DFT results

C10H10N2S6Zn (C2/c, #15)
functional: r2SCAN+rVV10
mean net atomic charge of N from Bader analysis: -1.36 e
mean net atomic charge of H from Bader analysis: 0.09 e
mean net atomic charge of Zn from Bader analysis: 1.06 e
mean net atomic charge of C from Bader analysis: 0.19 e
mean net atomic charge of S from Bader analysis: -0.20 e

Y-Pd-Pt-In compound Y3PdPt2In3 (P-62m, #189)
functional: DFT-r2SCAN
density of electronic states at ε_F: 0.71 per eV per atom

Ac2O(CN2)2 (C2/c)
functional: DFT-r2SCAN
hull distance: 0.0 meV per atom
E_coh per atom: 6.40 eV atom⁻¹
density: 6.65 g/cm^3
E_form (SOC): -1.473 eV atom⁻¹

Y2Co2AlSn3 (Cm)
functional: DFT-r2SCAN
number of electrons in occupied 5s states per Sn atom: 1.3
centre of gravity of the occupied Sn 5s states with respect to the Fermi energy: -8.07 eV
number of electrons in occupied 5p states per Sn atom: 2.8
centre of gravity of the occupied Sn 5p states with respect to the Fermi energy: -3.45 eV

Mn2RuRh (P4/mmm)
functional: DFT-r2SCAN
ρλ along the worst axis: 13.6 ×10⁻¹⁶ Ω m²
degree of transport spin polarisation: 27 %

Zr6CON2 (R3)
functional: DFT-r2SCAN
reflectance at a wavelength of 450 nm: 39 %
reflectance at a wavelength of 550 nm: 40 %
reflectance at a wavelength of 633 nm: 46 %
reflectance at a wavelength of 650 nm: 46 %

Li2SrSnSe4 (lithium strontium tin selenide) (I-42m, #121)
functional: r2SCAN+rVV10
mean atomic volume: 25.2 Å3/atom

ZrVTe4 (zirconium vanadium telluride) (P2/m, #10)
functional: r2SCAN+rVV10
mean atomic volume: 28.2 Å3/atom